Computed values

## GaGeSiAs [R3m]
r2SCAN, of the electrons alone results
refractive index: 3.542
birefringence: 0.096

## Na2PtF6 [P321]
r2SCAN, of the electrons alone, at long wavelengths results
refractive index: 1.470
birefringence: 0.028
experiment: refractive index = 1.448 (single crystal, least principal value)

## AlTh2SiN5 [Ima2]
r2SCAN, of the electrons alone, at long wavelengths results
refractive index: 2.690
birefringence: 0.014

## LiGeBr3 [R-3]
r2SCAN, of the electrons alone, at long wavelengths results
refractive index: 2.131
birefringence: 0.075

## LiBa2TcO6 [Fm-3m]
r2SCAN, of the electrons alone results
refractive index: 2.216
birefringence: 0.000

## orthorhombic BaCu2Se2
r2SCAN, of the electrons alone, at long wavelengths results
refractive index: 3.000
birefringence: 0.210

## Sb2SeS2 [P21/m]
PBEsol, of the electrons alone, at long wavelengths results
refractive index: 4.049
birefringence: 0.698

## silver tricyanomethanide [Fdd2]
r2SCAN, of the electrons alone, at long wavelengths results
refractive index: 1.762
birefringence: 0.332